1. Al6O (P3m1): r²SCAN+rVV10 magnetization M 0.00 μB/atom
2. Pb4MgSe5 (C2/m): r²SCAN+rVV10 magnetization M 0.00 μB/atom
3. VMo7PdAu3 (C2/m): DFT-r2SCAN magnetization M 0.00 μB/atom
4. Ba2Al2S5 (C2/c): DFT-HSE06 magnetization M 0.00 μB/atom